According to MS-B86bl, a (110) film of Zr3NbPd2 (about 10 Å thick ({110} on the underlying cubic axes)) has a vacuum work function of 3.8 eV.
At the DFT (PBEsol) level, the (0001) trigonal Rh₂In₃ surface (P3̄m1) (21.9 Å thick film) shows a vacuum work function of 4.3 eV.
At the HSE06 hybrid DFT level, the (110) tetragonal MoPtPdNi surface (P4mm) (7.7 Å thick film) shows a computed E_g of 0.0 eV.
At the r2SCAN meta-GGA level, the (010) orthorhombic ordered Si₀.₅Ge₀.₂₅Sn₀.₂₅ surface (Fmm2) (9.7-Å-thick slab passivated with hydrogen) shows a nucleus-to-nucleus film thickness excluding hydrogen atoms of 8.381 angstrom and a minimum interatomic distance excluding H atoms of 2.389 angstrom.
At the DFT-LDA level, a (110) film of Y3Zn2Ga (about 8 Å thick, with Al for the outermost Ga) shows a vacuum work function of 3.9 eV.
At the r2SCAN meta-GGA level, the (112̄0) rhombohedral YAlCO surface (R3̄m) (6.9 Å thick film) shows a computed smallest valence-to-conduction band gap at the same k-point of 1.721 eV.
According to DFT-LDA, the (001) orthorhombic ScIrAl₂ surface (Cmcm) (10.5 Å thick film) (remark: doubtful: it includes the strain energy of another functional's geometry) has a specific surface energy of 1.9 J m-2.
At the HSE06 hybrid DFT level, the Sb(Si) defect in orthorhombic SrSiO₃ (Pna2₁) (substituted fraction x = 1/8) shows a substitution energy E_sub of 6.8 eV.
According to rMS-RPBEl, the (110) monoclinic La₂Fe₂P₂N surface (C2/m) (10.4 Å thick film) has an electronic DOS in a window of about ±0.2 eV centered on the Fermi energy of 0.661 states/eV per atom.
At the HSE06 hybrid DFT level, the neutral Zr(Ni) defect in monoclinic Zr₂NiS₄ (Cm) (periodic cell with 35 atoms) shows a computed largest spacing between adjacent energy levels near the Fermi level of 0.310 eV and a computed E_gap (HOMO-LUMO) of 0.176 eV.
At the PBEsol+DMFT level, CaCr2O6 (C2/m) shows a maximum dynamically screened moment of a d shell in the paramagnetic state of 0.983 μ_B and a highest instantaneous on-site magnetic moment of the d electrons of 1.802 μ_B.
According to HSE06 hybrid DFT, Bi substituting for Sn in U2Ru2Sn (P4/mbm) (1 in 6) has an electronic DOS in a window of about ±0.4 eV centered on the Fermi energy of 0.967 states/eV per atom.
At the HSE06 hybrid DFT level, the (100) triclinic CuTa₂O₆ surface (P1̄) (3.6 Å thick film) (remark: not the ground state) shows a computed E_g of 3.3 eV. In experiments on bulk CuTa2O6 (phase not stated), the band gap is 2.4 eV.
At the HSEsol level, Y substituting for Sc (next to 1 As, 3 P and 2 S) in Sc6As2P3S (P-1) (1 in 18) shows an electronic DOS in a window of about ±0.4 eV centered on the Fermi energy of 0.159 states/eV per atom.
According to DFT-LDA, β-V₂O₅ has a harmonic mean of the directional hole effective masses of 2.685 mₑ.
According to r2SCAN+rVV10, the (001) monoclinic Tl₂CO₃ surface (C2/m) (19.2 Å thick film) has an E_vac − E_VBM of 5.8 eV.
According to r2SCAN meta-GGA, the Mg(In) defect (12-fold site) in tetragonal LaFeIn₅ (P4/mmm) (substituted fraction x = 1/20) (remark: not the ground state) has a unit-cell parameter a of 4.711 angstrom, a c lattice constant of 7.678 angstrom, a mean distance between the dopant and its 12 nearest neighbours of 3.311 angstrom and a volume change per atom of -0.264 %.
According to rVV10, a 2D form of monoclinic RuSe₂ (C2/m) (number of layers: 2) has an electron affinity of 4.6 eV.
At the r2SCAN+D3(BJ)-ATM+SOC level, the (110) monoclinic SrBiBS₄ surface (C2/m) (11.2 Å thick film) shows an electron affinity of 3.7 eV.
At the DFT (PBEsol) level, the Cl(Se) defect (next to 3 Cu and 1 Ge) in orthorhombic Cu₂GeSe₃ (substituted fraction x = 1/15) (remark: doubtful: it relaxed to a cell whose proportions differ from the given one's by over 8%) shows a substitution energy E_sub of 0.1 eV.
According to r2SCAN meta-GGA, the neutral Cᵢ defect in hexagonal Ni₆In₂BiSb (P6̄m2) (30-site supercell, all Δμ = 0 relative to the elemental phases) (remark: doubtful: a reported test of magnetic order or of stability may not show what is said of it) has a formation energy of 0.5 eV.
At the DFT (PBEsol) level, tetragonal TaTi₂WMo₂ (P4/mmm) shows a compression modulus of 209 GPa.
At the HISS level, the (010) orthorhombic CaLa₂Pt₂PdSn₃ surface (Amm2) (13.1 Å thick film) shows an electronic DOS in a window of about ±0.2 eV centered on the Fermi energy of 0.340 states/eV per atom.
At the vdW-DF2 level, the neutral V(H) defect (6-fold site) in a sheet of LaH₂Cl (72-site supercell, all Δμ = 0 relative to the elemental phases) (remark: doubtful: it includes the strain energy of another functional's geometry) shows a formation energy of 1.2 eV.
According to DFT (PBEsol), Sn substituting for As (next to 2 Bi and 4 Sb) in BiSbAs2 (Pm) (1 in 16) has a substitution energy E_sub of 0.2 eV.
According to HSE06 hybrid DFT, the Ga(Al) defect in hexagonal ZrNbAlC (P6₃mc) (substituted fraction x = 1/8) has an electronic DOS in a window of about ±0.4 eV centered on the Fermi energy of 0.265 states/eV per atom.
At the DFT (PBEsol) level, P substituting for O (2-fold site) in LiNbO3 (Pm) (1 in 18) shows a substitution energy E_sub of 6.2 eV.
According to r2SCAN+rVV10, a sheet of NiO2 (P63mc) (3 layers) has a cleaving energy of 0.4 J m-2.
According to DFT (PBEsol), Cs3PtO4 (I4/mmm) has an electronic DOS in a window of about ±0.4 eV centered on the Fermi energy of 0.930 states/eV per atom.
At the DFT (PBEsol) level, a film with its surfaces parallel to the (001) planes of CoSe₂ (thickness of about 10 Å, with substitution of the outermost Se by S) shows a vacuum work function of 5.2 eV.
At the rVV10 level, a 2D form of monoclinic NiPSe₃ (C2/m) (number of layers: 2) (remark: not the ground state) shows a cleaving energy of 0.4 J m-2.
According to SevenNet-0 (machine-learned potential), RuIr3Co (C2/m) has a cell volume per atom of 14 Å^3/atom.